First-principles data

* Cs (caesium) (No. 229): DFT (PBEsol) density of states N(E) averaged over approximately E_F ± 0.2 eV 1.286 states/eV per atom, mean Fermi velocity ⟨v_F⟩ 5.299 10⁵ m/s, G_H 0.69 GPa, modulus of elasticity (Hill average) 1.87 GPa, stiffness matrix element C11 2.35 GPa, stiffness matrix element C12 1.93 GPa [observed: shear modulus = 0.65 GPa (bcc), Young's modulus = 1.7 GPa (bcc, 298 K), C11 = 2.5 GPa (bcc, 298 K), C12 = 2.1 GPa (bcc, 298 K)]
* S₃TeTi₂ (No. 156): LDA+SOC density of states N(E) averaged over approximately E_F ± 0.2 eV 0.365 states/eV per atom
* Au₂InZr₃ (No. 123), under uniaxial strain of +2% in the [001] direction, other dimensions fixed: DFT (LDA) density of states N(E) averaged over approximately E_F ± 0.2 eV 0.844 states/eV per atom, uniaxial tensile stress (negative in compression) 3.749 GPa
* Cu₃IrPt₂ (No. 47): HSE12s density of states N(E) averaged over approximately E_F ± 0.2 eV 0.424 states/eV per atom
* AsAuCa (No. 187), uniaxially strained by +2.4% along [1-100]: MS-PBEl density of states N(E) averaged over approximately E_F ± 0.2 eV 0.252 states/eV per atom, mean Fermi velocity ⟨v_F⟩ 4.607 10⁵ m/s, energy difference ΔE with respect to the unstrained lattice 3.831 meV/atom, uniaxial tensile stress (negative in compression) 2.146 GPa
* GdCuSi (P63/mmc): DFT (PBEsol) density of states N(E) averaged over approximately E_F ± 0.2 eV 0.349 states/eV per atom, spin polarization P close to the Fermi level 53.55 %, largest atomic spin magnetic moment 6.816 μ_B
* Cs₂F₆KTi (No. 225): MS-PBEl (remark: doubtful: the cells may be in different spin or electronic states, so their differences needn't come from the stated change) density of states N(E) averaged over approximately E_F ± 0.2 eV 0.828 states/eV per atom
* Hf2VSe4Te2 (C2/m), at 3 GPa: r2SCAN+D3(BJ) density of states N(E) averaged over approximately E_F ± 0.2 eV 0.329 states/eV per atom, spin polarization P close to the Fermi level 46.98 %, largest atomic spin magnetic moment 1.666 μ_B
* CGe₂Si (No. 166), under 0.5 GPa pressure: DFT (LDA) density of states N(E) averaged over approximately E_F ± 0.2 eV 0.200 states/eV per atom
* Ag₂Al₃Pd (No. 156): DFT (LDA) (remark: doubtful) density of states N(E) averaged over approximately E_F ± 0.2 eV 0.292 states/eV per atom
* LaO₆Rh₂ (No. 162), (10-10) plane strained biaxially by -2.4%: DFT (r2SCAN) density of states N(E) averaged over approximately E_F ± 0.2 eV 0.300 states/eV per atom, spin polarization P close to the Fermi level -66.81 %, largest atomic spin magnetic moment 0.809 μ_B, energy difference ΔE with respect to the unstrained lattice 8.722 meV/atom, mean in-plane normal stress in the tension-positive convention -4.116 GPa
* LaNi (No. 63), (001) plane strained biaxially by +1%: hybrid DFT (HSE06) density of states N(E) averaged over approximately E_F ± 0.2 eV 0.685 states/eV per atom, mean Fermi velocity ⟨v_F⟩ 4.421 10⁵ m/s
* NiSi (Pmmn), +1.2% shear strain between [100] and [001]: DFT (LDA) density of states N(E) averaged over approximately E_F ± 0.2 eV 0.279 states/eV per atom, mean Fermi velocity ⟨v_F⟩ 5.896 10⁵ m/s
* GaLaO₆Pt (No. 149): OFR2 density of states N(E) averaged over approximately E_F ± 0.2 eV 0.878 states/eV per atom
* Mg2Pt4B (Cmmm): HSE03 (remark: doubtful: differences from other cells or methods may come from unequal k-meshes, smearings or other settings) density of states N(E) averaged over approximately E_F ± 0.2 eV 0.236 states/eV per atom
* AlPbZnZr (No. 47): DFT (PBEsol) density of states N(E) averaged over approximately E_F ± 0.2 eV 0.456 states/eV per atom
* Ti3Fe2Pd (P4/mmm), +2% biaxial strain in the (001) plane: DFT (PBEsol) density of states N(E) averaged over approximately E_F ± 0.2 eV 0.835 states/eV per atom, energy difference ΔE with respect to the unstrained lattice 8.389 meV/atom, mean in-plane normal stress in the tension-positive convention 4.342 GPa
* HfSe₆TaZr (No. 156), (0001) plane strained biaxially by +1%: DFT (LDA) density of states N(E) averaged over approximately E_F ± 0.2 eV 0.339 states/eV per atom
* Zr4AlCN4 (Imm2): N12 density of states N(E) averaged over approximately E_F ± 0.2 eV 0.239 states/eV per atom
* Ba₂S₆SnTi (No. 99), (001) plane strained biaxially by -1.6%: r2SCAN+rVV10 density of states N(E) averaged over approximately E_F ± 0.2 eV 0.193 states/eV per atom
* Co₇Mo (No. 187): DFT (LDA) density of states N(E) averaged over approximately E_F ± 0.2 eV 1.121 states/eV per atom, spin polarization P close to the Fermi level 0.78 %, G_H 138.8 GPa, modulus of elasticity (Hill average) 358.0 GPa, stiffness matrix element C11 473.6 GPa, stiffness matrix element C12 198.8 GPa
* HgLuPb (No. 194): OFR2 density of states N(E) averaged over approximately E_F ± 0.2 eV 0.329 states/eV per atom
* EuC₂ (europium dicarbide) (No. 15): DFT (r2SCAN) density of states N(E) averaged over approximately E_F ± 0.2 eV 1.894 states/eV per atom, spin polarization P close to the Fermi level 95.90 %, G_H 28.34 GPa, modulus of elasticity (Hill average) 72.04 GPa, largest atomic spin magnetic moment 6.666 μ_B, Poisson's ratio from the Hill-averaged bulk and shear moduli 0.271
* Re4FeAl5 (P4/mmm): DFT (LDA) density of states N(E) averaged over approximately E_F ± 0.2 eV 1.056 states/eV per atom